First-principles data

| compound | case | theory | Cd-O bond length (2 nearest O atoms) [Å] | stretching force constant between cadmium and each of its 2 nearest oxygen atoms [eV/Å²] | cadmium–oxygen separation for the 3rd to 4th closest neighbouring oxygen atoms [Å] | Cd–O stretching force constant for the 3rd to 4th nearest O atoms [eV/Å²] | 5th to 6th shortest Cd–O interatomic distance [Å] | k_stretch(Cd–O) for the 5th–6th nearest O [eV/Å²] |
|---|---|---|---|---|---|---|---|---|
| bixbyite In2O3 | cadmium incorporated on the indium sublattice (CdIn), C2-symmetric In site, charge -1 | DFT-PBEsol | 2.22 | 4.6 | 2.32 | 2.3 | 2.34 | 2.2 |